Hf3V on HfO2 | r²SCAN with HSE06 band edges (remark: a learned potential made the glass; doubtful) | hole barrier: 4.34 eV
HfLa on amorphous ZrO2 | r²SCAN with HSE06 band edges (remark: a learned potential made the glass; doubtful) | hole barrier: 4.33 eV
Al3Ti on SiO2 | r²SCAN with HSE06 band edges (remark: a learned potential made the glass; doubtful) | hole barrier: 5.36 eV
Ni on amorphous ZrO2 | r²SCAN with HSE06 band edges (remark: a learned potential made the glass; doubtful) | hole barrier: 3.61 eV; vs experimental value: Ni on ZrO2 (cubic): Schottky barrier for holes = 3.76 eV (single crystal, (001) face, yttria-stabilised, about 0.5 monolayer Al at interface, XPS)